Simulation summary

Formula, Symmetry, Functional, Result
CaIn2Sn6, C2/m, r2SCAN meta-GGA, mean net atomic charge of Ca from Bader analysis 1.36 e; mean net atomic charge of In from Bader analysis 0.02 e; mean net atomic charge of Sn from Bader analysis -0.23 e
Sr2PtGa3, P63/mmc, r2SCAN meta-GGA, mean net atomic charge of Sr from Bader analysis 1.28 e; mean net atomic charge of Pt from Bader analysis -1.51 e; mean net atomic charge of Ga from Bader analysis -0.35 e